compound & symmetry & method & mean electron effective mass [electron masses] \\
\hline
K2Be2PAs & P-6m2, No. 187 & PBEsol & 0.42 \\
Mg2AsI & R3m, No. 160 & r2SCAN & 0.45 \\
CaB2Se4 & Cccm, No. 66 & HSE06 & 0.49 \\
CaGeF6 & Fm-3m & PBEsol & 0.70 \\